First-principles data

DFT (r2SCAN) run on Fe₂IrH in P3̄m1, no. 164 finished: μ_0M (r2SCAN) = 0.00 T
DFT (r2SCAN) run on VPoCl6 in P-31m finished: μ_0M (r2SCAN) = 0.00 T
DFT (r2SCAN) run on Mn2NI in R-3m finished: μ_0M (r2SCAN) = 0.00 T
DFT (r2SCAN) run on ZnReF₆ in P4/m, no. 83 finished: μ_0M (r2SCAN) = 0.00 T
DFT (r2SCAN) run on RbFeF₄ in P6̄m2, no. 187 finished: μ_0M (r2SCAN) = 0.00 T
DFT (r2SCAN) run on RbCrF4 in P4/mmm finished: μ_0M (r2SCAN) = 0.00 T
DFT (r2SCAN) run on ThMnGe in P4/nmm, no. 129 finished: μ_0M (r2SCAN) = 0.00 T
DFT (r2SCAN) run on L10-ordered MnGa finished: μ_0M (r2SCAN) = 0.00 T
DFT (r2SCAN) run on FeSbO4 in I41md finished: μ_0M (r2SCAN) = 0.00 T
DFT (r2SCAN) run on MnReBr₂Cl₄ in C2, no. 5 finished: μ_0M (r2SCAN) = 0.00 T
DFT (r2SCAN) run on RbLiOs₂O₆ in P3̄1m, no. 162 finished: μ_0M (r2SCAN) = 0.00 T
DFT (r2SCAN) run on TlCrS₂ in R3m, no. 160 finished: μ_0M (r2SCAN) = 0.42 T
DFT (r2SCAN) run on RbMnBr₃ in Cmcm, no. 63 finished: μ_0M (r2SCAN) = 0.00 T
DFT (r2SCAN) run on FeBrF₂ in Immm, no. 71 finished: μ_0M (r2SCAN) = 0.00 T
DFT (r2SCAN) run on MnCoRhGa in F4̄3m, no. 216 finished: μ_0M (r2SCAN) = 0.00 T
DFT (r2SCAN) run on Ir₂MnAl in R3̄m, no. 166 finished: μ_0M (r2SCAN) = 0.00 T
DFT (r2SCAN) run on SrAcCrO₄ in I4mm, no. 107 finished: μ_0M (r2SCAN) = 0.00 T
DFT (r2SCAN) run on CaCu5-type YCo₅ finished: μ_0M (r2SCAN) = 1.11 T, self-consistent r2SCAN anisotropy field = 7.3 T, upper bound on the magnetic energy product calculated self-consistently with r²SCAN = 247 kJ/m³, dimensionless magnetic hardness calculated self-consistently with r²SCAN = 1.81
DFT (r2SCAN) run on Ba₃FeSbO₇ in I4mm, no. 107 finished: μ_0M (r2SCAN) = 0.00 T
DFT (r2SCAN) run on Cs₂CrCl₅ in P4/mmm, no. 123 finished: μ_0M (r2SCAN) = 0.00 T
DFT (r2SCAN) run on KOsO₃ in R3̄m, no. 166 finished: μ_0M (r2SCAN) = 0.00 T
DFT (r2SCAN) run on FeBr₃ in R3̄, no. 148 finished: μ_0M (r2SCAN) = 0.00 T
DFT (r2SCAN) run on Bi₂FeCrO₆ in R3, no. 146 finished: μ_0M (r2SCAN) = 0.19 T
DFT (r2SCAN) run on HfMn₅Ni in I4mm, no. 107 finished: μ_0M (r2SCAN) = 0.53 T